Within DFT (PBEsol), a (100) slab of Sc3SiN in P4/mbm, #127 (thickness t = 6.0 Å) is found to have a γ_surf of 1.55 J m⁻². A (110) slab of V-Cr-Ni compound V5Cr4Ni in P4/mmm, #123 (thickness t = 8.2 Å) was studied in PET-OMAD-S (machine-learned potential), where its γ_surf equals 2.85 J m⁻². The (110) surface of Sc4ZrPd5 in P4/mmm (4.6 Å film) was studied in DFT (PBEsol), where its γ_surf equals 1.32 J m⁻². A (11-20) slab of AuCoO2 (gold cobalt oxide) in R-3m, #166 (thickness t = 4.3 Å) was studied in DFT (r2SCAN), where its γ_surf equals 1.36 J m⁻². A (101) slab of ordered Rb2S0.5Se0.5 in P4/mmm, #123 (thickness t = 4.5 Å) was studied in DFT (r2SCAN), where its γ_surf equals 0.17 J m⁻². Within DFT (PBEsol), a (010) slab of W4Mo2C3 (tungsten molybdenum carbide) in Cm, #8 (thickness t = 13.5 Å) is found to have a γ_surf of 3.49 J m⁻². A (101) slab of Gd-Ag compound GdAg2 in I4/mmm, #139 (thickness t = 13.7 Å) was studied in hybrid DFT (HSE06) (remark: doubtful: it includes the strain energy of another functional's geometry), where its γ_surf equals 1.24 J m⁻². A (010) slab of ordered BaSn0.5Ge0.5 in Amm2, #38 (thickness t = 10.3 Å) was studied in DFT (PBEsol), where its γ_surf equals 0.75 J m⁻². A (001) slab of Sr2NF in Fd-3m, #227 (thickness t = 13.2 Å) was studied in r2SCAN+D4, where its γ_surf equals 0.61 J m⁻². Within DFT (PBEsol), the (001) surface of PdNi2Sn4 in C2/m (15.2 Å film) is found to have a γ_surf of 1.13 J m⁻². Within r2SCAN+rVV10, the (110) surface of rock-salt SnAs in Fm-3m (4.0 Å film) (remark: doubtful: it includes the strain energy of another functional's geometry) is found to have a γ_surf of 0.55 J m⁻². A (0001) slab of Zn-Ir-Sn compound ZnIr2Sn2 in P-3m1, #164 (thickness t = 11.0 Å) was studied in PET-MAD-S 1.6 (machine-learned potential), where its γ_surf equals 0.87 J m⁻². Within DFT (PBEsol), a (110) slab of double perovskite NbHoBa2O6 (thickness t = 8.9 Å) is found to have a γ_surf of 1.30 J m⁻². A (100) slab of Mn-Fe-Co compound Mn2Fe5Co in I4mm, #107 (thickness t = 7.9 Å) was studied in PET-OMat-S (machine-learned potential), where its γ_surf equals 2.47 J m⁻². A (100) slab of Cu2GeSSe2 in Imm2, #44 (thickness t = 11.7 Å) was studied in DFT (PBEsol), where its γ_surf equals 0.41 J m⁻². Within r2SCAN+D3(BJ), a (010) slab of GaO (gallium oxide) in Immm, #71 (thickness t = 9.9 Å) is found to have a γ_surf of 0.75 J m⁻².